compound, system, theory, remark, result
a-InZnO (In:Zn = 5:1), "In atom (bonded to 5 O at 2.05 to 2.21 Å), no defects, quench #7", r2SCAN with semicore states, "such values missed their lab check, which had only other elements; a learned potential made the glass; the sign means little, as η is near 1", C_Q(¹¹⁵In) -142 MHz
"amorphous mixed oxide of indium, gallium and zinc in the atomic proportions 2:1:3", "O atom (bonded to 2 In and 1 Ga; 3.80 Å from the defect) at interstitial H (charge -1; as a hydroxyl; nearest metals Zn at 2.4 Å, Ga at 2.5 Å, Ga at 2.5 Å, Ga at 2.6 Å and Zn at 3.3 Å)", LAK on r2SCAN geometries, "such values missed their lab check; a learned potential made the glass; metals trap two of the electrons, and in HSE06 such forms are almost never as stable as charge +1; includes a lasting rearrangement of the glass", ¹⁷O quadrupolar coupling constant C_Q 4.80 MHz
"slab model of the tetragonal Hf0.5Zr0.5O2 (101) surface (P42/nmc, free-standing, 6 cation layers)", "indices based on a 3.6 × 3.6 × 5.2 Å cell, Hf/Zr alternating planes, bare surfaces, 2 In at Hf sites with 1 V_O per 45 Å² cell, dopants in the central layers", r2SCAN+rVV10, not checked against measurements; the doped film is only metastable; the k-mesh can miss a band edge, ionization energy of the surface with the higher vacuum level 7.15 eV; E_vac − E_VBM at the surface with the lower E_vac 6.80 eV; electron affinity of the surface with the higher vacuum level 3.21 eV; electron affinity χ at the face with the lower vacuum level 2.86 eV; calculated electronic band gap (counting any surface states) 3.93 eV
amorphous Ga-Zn oxide (Ga:Zn = 2:1), "Ga atom (bonded to 4 O; 3.16 Å from the defect) at an O vacancy holding one H (charge +1; as H on metal; the missing O was bonded to 2 Ga and 1 Zn; nearest metals Ga at 1.8 Å, Zn at 2.1 Å, Ga at 2.7 Å, Ga at 3.6 Å and Ga at 3.6 Å)", LAK on r2SCAN geometries, "such values missed their lab check; a learned potential made the glass; the sign means little, as η is near 1", C_Q(⁷¹Ga) -17.6 MHz